Calculated properties

## zircon-type hafnium silicate, F_O–P_Si pair, minimum-energy configuration at every charge state
HSE06 hybrid DFT results
remark: not checked against measurements
change in formation energy at a hydrostatic volume change of -1.5% (charge 0): 45 meV
change in formation energy at a hydrostatic volume change of +1.5% (charge 0): -53 meV
change in formation energy at -2% biaxial strain in the (001) plane (charge 0): -31 meV
change in formation energy at +2% biaxial strain in the (001) plane (charge 0): 6 meV
change in formation energy at -1% strain under uniaxial stress along [100] in the most favourable orientation (charge 0): -19 meV
change in formation energy at +1% strain under uniaxial stress along [100] in the most favourable orientation (charge 0): -15 meV

## alpha-alumina [No. 167], Zn_Al–H_i pair, minimum-energy configuration at every charge state
HSE06 hybrid DFT results
remark: the supercell may bias an open shell's anisotropy; not checked against measurements
change in formation energy at a hydrostatic volume change of -1.5% (charge +1, Fermi level at the valence band top): 212 meV
change in formation energy at a hydrostatic volume change of +1.5% (charge +1, Fermi level at the valence band top): -211 meV
change in formation energy at -2% biaxial strain in the (001) plane (charge +1, Fermi level at the valence band top): 531 meV
change in formation energy at +2% biaxial strain in the (001) plane (charge +1, Fermi level at the valence band top): -346 meV
change in formation energy at -1% strain under uniaxial stress along [100] in the most favourable orientation (charge +1, Fermi level at the valence band top): 74 meV
change in formation energy at +1% strain under uniaxial stress along [100] in the most favourable orientation (charge +1, Fermi level at the valence band top): -100 meV

## germanium, B_Ge–Sb_Ge pair, minimum-energy configuration at every charge state
HSE06 hybrid DFT results
change in formation energy at a hydrostatic volume change of -1.5% (charge 0): -81 meV
change in formation energy at a hydrostatic volume change of +1.5% (charge 0): 78 meV
change in formation energy at -2% biaxial strain in the (001) plane in the most favourable orientation (charge 0): -143 meV
change in formation energy at +2% biaxial strain in the (001) plane in the most favourable orientation (charge 0): 133 meV
change in formation energy at -1% strain under uniaxial stress along [110] in the most favourable orientation (charge 0): -38 meV
change in formation energy at +1% strain under uniaxial stress along [110] in the most favourable orientation (charge 0): 29 meV

## β-Ga2O3 [C2/m], Ca on Ga's site next to Sn on Ga's site, in its lowest form at each charge
HSE06 hybrid DFT results
remark: not checked against measurements
change in formation energy at a hydrostatic volume change of -1.5% (charge 0): 309 meV
change in formation energy at a hydrostatic volume change of +1.5% (charge 0): -305 meV
change in formation energy at -2% biaxial strain in the (001) plane (charge 0): 609 meV
change in formation energy at +2% biaxial strain in the (001) plane (charge 0): -639 meV
change in formation energy at -1% strain under uniaxial stress along [100] (charge 0): 64 meV
change in formation energy at +1% strain under uniaxial stress along [100] (charge 0): -64 meV

## monoclinic ZrO2 [P21/c], C on O's site next to Mg on Zr's site, in its lowest form at each charge
HSE06 hybrid DFT results
remark: the supercell may bias an open shell's anisotropy; not checked against measurements
change in formation energy at a hydrostatic volume change of -1.5% (charge 0): 28 meV
change in formation energy at a hydrostatic volume change of +1.5% (charge 0): -6 meV
change in formation energy at -2% biaxial strain in the (001) plane (charge 0): -12 meV
change in formation energy at +2% biaxial strain in the (001) plane (charge 0): -68 meV
change in formation energy at -1% strain under uniaxial stress along [100] (charge 0): 62 meV
change in formation energy at +1% strain under uniaxial stress along [100] (charge 0): -54 meV

## zinc blende boron nitride, Mg_B–H_i pair, minimum-energy configuration at every charge state
HSE06 hybrid DFT results
remark: not checked against measurements
change in formation energy at a hydrostatic volume change of -1.5% (charge 0): 464 meV
change in formation energy at a hydrostatic volume change of +1.5% (charge 0): -455 meV
change in formation energy at -2% biaxial strain in the (001) plane in the most favourable orientation (charge 0): 949 meV
change in formation energy at +2% biaxial strain in the (001) plane in the most favourable orientation (charge 0): -959 meV
change in formation energy at -1% strain under uniaxial stress along [110] in the most favourable orientation (charge 0): 218 meV
change in formation energy at +1% strain under uniaxial stress along [110] in the most favourable orientation (charge 0): -263 meV

## monoclinic HfO2 [P21/c], Mg on Hf's site next to Sc on Hf's site, in its lowest form at each charge
HSE06 hybrid DFT results
remark: the supercell may bias an open shell's anisotropy; not checked against measurements
change in formation energy at a hydrostatic volume change of -1.5% (charge 0): 22 meV
change in formation energy at a hydrostatic volume change of +1.5% (charge 0): -10 meV
change in formation energy at -2% biaxial strain in the (001) plane (charge 0): -29 meV
change in formation energy at +2% biaxial strain in the (001) plane (charge 0): -66 meV
change in formation energy at -1% strain under uniaxial stress along [100] (charge 0): 55 meV
change in formation energy at +1% strain under uniaxial stress along [100] (charge 0): -54 meV

## indium phosphide, Cd_In–P_In pair, minimum-energy configuration at every charge state
HSE06 hybrid DFT results
change in formation energy at a hydrostatic volume change of -1.5% (charge +1, Fermi level at the valence band top): -105 meV
change in formation energy at a hydrostatic volume change of +1.5% (charge +1, Fermi level at the valence band top): 97 meV
change in formation energy at -2% biaxial strain in the (001) plane in the most favourable orientation (charge +1, Fermi level at the valence band top): -75 meV
change in formation energy at +2% biaxial strain in the (001) plane in the most favourable orientation (charge +1, Fermi level at the valence band top): 218 meV
change in formation energy at -1% strain under uniaxial stress along [110] in the most favourable orientation (charge +1, Fermi level at the valence band top): 16 meV
change in formation energy at +1% strain under uniaxial stress along [110] in the most favourable orientation (charge +1, Fermi level at the valence band top): 54 meV

## rhombohedral perovskite AlLaO3, Bi replacing Al, in its lowest form at each charge
HSE06 hybrid DFT results
remark: rough, as the host's stress is far from linear; not checked against measurements
change in formation energy at a hydrostatic volume change of -1.5% (charge 0): 588 meV
change in formation energy at a hydrostatic volume change of +1.5% (charge 0): -576 meV
change in formation energy at +2% biaxial strain in the (001) plane (charge 0): -1454 meV
change in formation energy at -1% strain under uniaxial stress along [100] (charge 0): 205 meV

## aluminum nitride, Hf_Al–Zr_Al pair, minimum-energy configuration at every charge state
HSE06 hybrid DFT results
remark: not checked against measurements
change in formation energy at a hydrostatic volume change of -1.5% (charge -1, Fermi level at the valence band top): 370 meV
change in formation energy at a hydrostatic volume change of +1.5% (charge -1, Fermi level at the valence band top): -362 meV
change in formation energy at -2% biaxial strain in the (001) plane (charge -1, Fermi level at the valence band top): 1277 meV
change in formation energy at +2% biaxial strain in the (001) plane (charge -1, Fermi level at the valence band top): -1252 meV
change in formation energy at -1% strain under uniaxial stress along [100] in the most favourable orientation (charge -1, Fermi level at the valence band top): 211 meV
change in formation energy at +1% strain under uniaxial stress along [100] in the most favourable orientation (charge -1, Fermi level at the valence band top): -260 meV

## 4H-silicon carbide, As_Si–Cl_C pair, minimum-energy configuration at every charge state
HSE06 hybrid DFT results
remark: not checked against measurements
change in formation energy at a hydrostatic volume change of -1.5% (charge +1, Fermi level at the valence band top): 346 meV
change in formation energy at a hydrostatic volume change of +1.5% (charge +1, Fermi level at the valence band top): -341 meV
change in formation energy at -2% biaxial strain in the (001) plane (charge +1, Fermi level at the valence band top): 829 meV
change in formation energy at +2% biaxial strain in the (001) plane (charge +1, Fermi level at the valence band top): -707 meV
change in formation energy at -1% strain under uniaxial stress along [100] in the most favourable orientation (charge +1, Fermi level at the valence band top): 200 meV
change in formation energy at +1% strain under uniaxial stress along [100] in the most favourable orientation (charge +1, Fermi level at the valence band top): -132 meV

## beta-silicon nitride [No. 176], Ge_Si–V_N pair, minimum-energy configuration at every charge state
HSE06 hybrid DFT results
remark: the supercell may bias an open shell's anisotropy; not checked against measurements
change in formation energy at a hydrostatic volume change of -1.5% (charge 0): 20 meV
change in formation energy at a hydrostatic volume change of +1.5% (charge 0): -33 meV
change in formation energy at -2% biaxial strain in the (001) plane (charge 0): -12 meV
change in formation energy at -1% strain under uniaxial stress along [100] in the most favourable orientation (charge 0): -77 meV
change in formation energy at +1% strain under uniaxial stress along [100] in the most favourable orientation (charge 0): -126 meV